Computed values

1. Hg2GeTe4 [I-4, no. 82], temperature: 600, bands: hse06, carriers: holes, doping: 19: strained cells' stresses (r²SCAN+rVV10) input longitudinal modulus for the AMSET calculation 55 GPa
2. Y2W3O12 (yttrium tungsten oxide) [I41/a, no. 88]: r2SCAN meta-GGA formation enthalpy -2.8 eV atom⁻¹; vs expt.: Y2W3O12 (Pbcn): formation enthalpy = -4740 kJ/mol
3. Mo8BS16Br3 [R32, no. 155]: r²SCAN+rVV10 net magnetic moment μ 0.0 μB per atom
4. Rh3ZnGa2 intermetallic [P4/mmm, no. 123]: r2SCAN meta-GGA formation enthalpy -0.7 eV atom⁻¹